Simulation summary

- ZrSSe (S-Zr-Se from the bottom) on SnSe2 bilayer as its top layer slides from the AbC AbC into the AbC BcA stacking, site order bottom to top, uppercase = anion, coherently strained layers: HSE06-D3(BJ) on r²SCAN+rVV10 geometries (remark: not checked against measurements) change in electrostatic potential difference across the slab (vacuum above minus vacuum below) 1.6 mV, reversible 2D polarisation P⊥ (half the absolute change in perpendicular dipole moment per unit area) 0.007 pC/m